Computed values

Q: What does r2SCAN+rVV10 give for In₂S₅Zn₂ (space group No. 156)?
A: The enthalpy of formation is -0.8 eV/atom.

Q: What does r²SCAN give for Ba₄Hf₅Li₂O₂₃Ta₆ (space group No. 164)?
A: The enthalpy of formation is -3.1 eV/atom.

Task: estimate the r2SCAN+U result for CuCd3O4 (space group Pm) (remark: the magnetic order is undecided).
Answer: net magnetic moment μ 0.1 μ_B/atom

Q: What does r2SCAN+rVV10 give for BiGa₃O₆ (space group No. 15)?
A: The density is 7.15 g/cm3, the formation energy with respect to competing phases is 37 meV atom⁻¹ and the atomisation energy per atom is 4.80 eV/atom.